Ca₃GeN₃ (R3̄) was studied in PBEsol, where its enthalpy of formation equals -0.95 eV per atom.
BaSi₇P₁₀ (P1) was studied in SevenNet-0+D3(BJ) (machine-learned potential), where its enthalpy of formation equals -0.35 eV per atom.
silver zinc tin sulfide (Ag₂ZnSnS₄) (Pmc2₁) was studied in LDA (remark: doubtful: it includes the strain energy of another functional's geometry), where its enthalpy of formation equals -0.39 eV per atom.
InAl₄BP₆ (Cm) was studied in PBEsol, where its enthalpy of formation equals -0.33 eV per atom.
Within r²SCAN+rVV10, Ni₃Cu₄ (R3m) (remark: doubtful: it includes the strain energy of another functional's geometry) is found to have an enthalpy of formation of 0.03 eV per atom.
TiW₂CrN₂ (P4mm) was studied in r²SCAN, where its enthalpy of formation equals -0.68 eV per atom.
Within SCAN, Sr₂TiSnO₆ (Fm3̄m) is found to have an enthalpy of formation of -3.02 eV per atom.
Within r²SCAN, Sc4PSeS2 (Imma) is found to have an enthalpy of formation of -1.96 eV per atom.
Within N12, Ta₃Co₄Ge₂Si₂ (Immm) (remark: doubtful: it includes the strain energy of another functional's geometry) is found to have an enthalpy of formation of -0.67 eV per atom.
Within PBEsol, AgAu3Ga4O8 (R-3m) is found to have an enthalpy of formation of -1.25 eV per atom.
Al4B2As3Sb3 (Cm) was studied in r²SCAN, where its enthalpy of formation equals -0.12 eV per atom.
LaRu₂NiGa₄ (R3̄m) was studied in HSE06 (remark: doubtful: it includes the strain energy of another functional's geometry), where its enthalpy of formation equals -0.52 eV per atom.
Rb₅CuBiSb (R3m) was studied in PBEsol, where its enthalpy of formation equals -0.30 eV per atom.
Within vdW-DF-cx, MgPt₄Zn₂Ge (P4/mmm) (remark: doubtful: it includes the strain energy of another functional's geometry) is found to have an enthalpy of formation of -0.53 eV per atom.
Mg₄HfZr₃Cu₃AgIn₄ (R3m) was studied in PBEsol, where its enthalpy of formation equals -0.11 eV per atom.
Within r²SCAN+D3(BJ), a freestanding sheet of Bi₂Sb₄S₃Te₆ (Cm) (1 monolayer) is found to have an enthalpy of formation of -0.16 eV per atom.
Within rVV10, GeSSe (Pmm2) (remark: doubtful: it relaxed to a cell whose proportions differ from the given one's by over 8%) is found to have an enthalpy of formation of -0.27 eV per atom.
TaNbP₂ (Pc) was studied in PBEsol, where its enthalpy of formation equals -1.06 eV per atom.
Within r²SCAN+SOC, TiRhCu (I4mm) (remark: doubtful: it includes the strain energy of another functional's geometry) is found to have an enthalpy of formation of -0.52 eV per atom.
Ca6La3AlGa2N3 (C2/m) was studied in PET-MAD-S 1.6 (machine-learned potential), where its enthalpy of formation equals -0.85 eV per atom.
LaBiAl₂O₆ (Imm2) was studied in PBEsol, where its enthalpy of formation equals -2.78 eV per atom.
Measurements on ZnO2 (Pa-3) find a formation enthalpy of -300 kJ/mol. Within MACE-MPA-0 (machine-learned potential), ZnO2 (Pa-3) is found to have an enthalpy of formation of -0.89 eV per atom.
Within PET-MAD-S 1.6+D3(BJ) (machine-learned potential), ZrSeHI (R3m) is found to have an enthalpy of formation of -1.23 eV per atom.
Na2SnICl3 (Amm2) was studied in PET-OMat-S (machine-learned potential), where its enthalpy of formation equals -1.48 eV per atom.